Calculated properties

The reaction O-H* + Ru(acac)2(CO)2 → O-Ru(acac)(CO)2* + Hacac (Ru(acac)2(CO)2 = bis(acetylacetonato)dicarbonylruthenium) at a full inhibitor layer of acetic acid (bound by AcOH + OH* → C2H3O2* + H2O; 3.4 per nm²) on amorphous SiO<sub>2</sub> surface with an OH density of 4.1 nm⁻² (1.45 nm² cell) was studied in r2SCAN+rVV10 (remark: not checked against measurements; one patch of a glass that a learned potential made; other bonds change too; the slab has a lower form), where its final-state energy with products adsorbed, relative to reactants at infinite separation equals 0.62 eV and its ΔE<sub>rxn</sub> (separated reactants → separated products) equals 0.70 eV. Within transition-state theory on r2SCAN+rVV10, the reaction N-H* + MoCl5 → N-MoCl4* + HCl at a full inhibitor layer of acetic acid (bound by AcOH + NH2* → C2H3O2* + NH3; 4.3 per nm²), less one molecule per cell, on amorphous Si<sub>3</sub>N<sub>4</sub> with 4.3 NH<sub>2</sub> and 4.3 NH per 100 Å² of surface (1.16 nm² cell, gas at 10 Pa) (remark: not checked against measurements; a higher saddle may lie on the way; from a constrained structure, not a true saddle; its edge-sharing tetrahedra may be unusually reactive; one patch of a glass that a learned potential made; the by-product is still bonded; the slab has a lower form; with estimated vibrations) is found to have a log10 of the site-normalized net reaction rate in s⁻¹ at 250 °C, with competing channels neglected of 4.1, a log10 of the site-normalized net reaction rate in s⁻¹ at 400 °C, with competing channels neglected of 3.9 and a log10 of the site-normalized net reaction rate in s⁻¹ at 550 °C, with competing channels neglected of 3.2. a single Se atom on freestanding pristine hexagonal 2L-SiO<sub>2</sub> was studied in transition-state theory on HSE06-D3(BJ) on r2SCAN+rVV10 geometries (remark: not checked against measurements; the atom probably desorbs more easily than it passes; rough, by a factor of ten or more; no tunnelling), where its log₁₀(k/s⁻¹) for through-sheet barrier crossing from the landing site at 25 °C equals -8.1 and its log₁₀(k/s⁻¹) for through-sheet barrier crossing from the landing site at 400 °C equals 2.7. Within transition-state theory on rev-vdW-DF2//r2SCAN+rVV10, the reaction Ru(EtCp)2 → Ru(EtCp)* + EtCp* (Ru(EtCp)2 = bis(ethylcyclopentadienyl)ruthenium) at a full inhibitor layer of 3-hexyne (bound by hexyne → C6H9* + ½ H2; 3.3 per nm²) on clean (110) surface of molybdenum (1.54 nm² cell, gas at 10 Pa) (remark: not checked against measurements; from a constrained structure, not a true saddle; the inhibitors move aside, over an unknown barrier; with estimated vibrations) is found to have a common logarithm of the forward reaction rate coefficient (per second, from the adsorbed state) at 250 °C of -45.7. Within HSE06 ΔSCF on r2SCAN geometries, an Al<sub>Ga</sub> center in InGaZnO<sub>4</sub> (space group P2/m) (Ga and Zn ordered in rows, charge 0, atom: Zn with 5 O at 1.97 to 2.38 Å, 3.2 Å from the defect) (remark: such values missed their lab check, which had only other elements) is found to have a Zn 2p core-level shift relative to the perfect crystal of 0.05 eV. Within r2SCAN+rVV10, the reaction Si-CH3 + NH3 → Si-NH2 + CH4 of one molecule with one Si-CH3 bond in porous organosilicate glass (SiCOH) with two methyl groups to three Si (modelled as Si27C18O45H54) (at one 1.83 Å bond picked as typical, with the attacked Si bonded to 3 O and 1 C, and the leaving C to 3 H and 1 Si at angles of 110°, 110° and 112° to the bond, in the product) (remark: the glass is a bond-switching model) is found to have a net Bader charge of the silicon atom under attack of 3.24 e and a Bader charge on the N atom of the molecule of -1.65 e. Within HSE06-D3(BJ)//r2SCAN+rVV10, the reaction WCl5 → WCl4* + Cl* on amorphous HfO<sub>2</sub> surface with an OH density of 6.7 nm⁻² (1.19 nm² cell) (remark: r2SCAN+rVV10 missed its lab check on barriers; a higher saddle may lie on the way; includes a rearrangement of the surface; one patch of a glass that a learned potential made; other bonds change too) is found to have an E<sub>a</sub> from the adsorbed state of 0.25 eV. the reaction CH<sub>2</sub>CHCH* → C<sub>2</sub>H<sub>2</sub>* + CH<sub>2</sub>* on Si-terminated IrSi(011) (axes b < a < c) was studied in harmonic transition-state theory on r2SCAN+rVV10//rev-vdW-DF2 (remark: the same calculation in rev-vdW-DF2 missed its lab check on barriers), where its log10 k<sub>fwd</sub> (s⁻¹) at 200 °C equals -3.3, its log10 k<sub>fwd</sub> (s⁻¹) at 300 °C equals -0.5, its log10 k<sub>fwd</sub> (s⁻¹) at 400 °C equals 1.5 and its log10 of the reverse rate constant in s⁻¹ at 300 °C, per site at unit coverages equals 2.9. Within scalar-relativistic r2SCAN, the H–B pair (neutral atoms, isolated) (lowest electronic state found, head-on collision, by centre-of-mass energy) (remark: not checked against measurements) is found to have a classical turning point at 1000 eV of 0.0550 Å. Within RPBE, interstitial H at the Σ5 (310)[001] symmetric tilt grain boundary in CsCl-type NiAl (one solute atom per 0.78 nm²) (remark: not checked against measurements) is found to have a Rice-Wang change in cleavage work per impurity atom (negative when embrittling), impurity at its minimum-energy site on either cleaved surface of -0.69 eV. Tricarbonyl(trimethylenemethane)ruthenium adsorbed on a full inhibitor layer of (dimethylamino)trimethylsilane (bound by SiMe3(NMe2) + H* → SiC3H9* + C2H7N; 2.7 per nm²) on amorphous MoO<sub>3</sub> with an OH density of 4.1 nm⁻², as a model of native Mo oxide (1.46 nm² cell) was studied in HSE06-D3(BJ)//r2SCAN+rVV10 (remark: not checked against measurements; one patch of a glass that a learned potential made), where its ΔE<sub>ads</sub> for the molecularly adsorbed state (negative = stable) equals -0.52 eV. tBuNH2 adsorbed on hydroxylated monoclinic ZrO2(-111), with 4.5 bridging OH per nm² (coverage 0.75 per nm², intact) was studied in r2SCAN+rVV10 in VASP (remark: not checked against measurements), where its adsorbate binding energy E<sub>b</sub> (more negative = stronger binding) equals -1.45 eV. Within HSE06 (relaxed in HSE06), N on O's site in amorphous In-Ga oxide (In:Ga = 2:1) (at an O site originally bonded to Ga at 1.86 Å, Ga at 1.94 Å, In at 2.26 Å, Fermi level at the conduction band minimum, against ½N2 and ½O2) (remark: a learned potential made the glass; not checked against measurements, and a related check on crystals missed; one site in one model) is found to have a defect formation energy, q = +1 of 4.85 eV, a defect formation energy, q = 0 of 4.78 eV and a defect formation energy, q = -1 of 3.81 eV. Within rev-vdW-DF2//r2SCAN+rVV10, the etch step (*Si)2(*SiH)SiF + H2O2(g) → (*Si)(*SiH)SiF(OH) + *Si(OH) (H2O2 breaking the Si-Si back bond) on Si(100)-(2×1), with one H on each dimer atom (1.18 nm² cell) (remark: not checked against measurements) is found to have a reactant adsorption energy before reaction (negative means binding) of -0.35 eV and a reaction energy referenced to the separated reactants of -4.27 eV. An O atom (bonded to 3 In; to 4 In without the defect; 2.63 Å from the defect) at interstitial H (charge -1; as a hydroxyl; nearest metals In at 2.6 Å, Zn at 2.6 Å, In at 2.7 Å, In at 2.8 Å and Zn at 2.9 Å) in amorphous indium gallium zinc oxide with an atomic ratio of In:Ga:Zn = 10:1:1 was studied in r2SCAN (remark: such values missed their lab check; a learned potential made the glass; it may ionize in a larger cell; metals trap two of the electrons, and in HSE06 such forms are almost never as stable as charge +1), where its ¹⁷O C_Q equals 4.98 MHz and its electric field gradient asymmetry parameter equals 0.28. A Se atom (bonded to 3 Rh of the surface) of reacted H2Se (split into Se (on Rh) and 2 × H (on Rh)) on pristine rhodium (111) substrate (coverage 1.01 per nm²) was studied in RPBE ΔSCF on r2SCAN+rVV10 geometries (remark: not checked against measurements; other products may be lower), where its Se 3d5/2 binding energy shift relative to Se bonded to 2 H in gas-phase H<sub>2</sub>Se, with the work function of the adsorbate-free surface added equals -3.31 eV.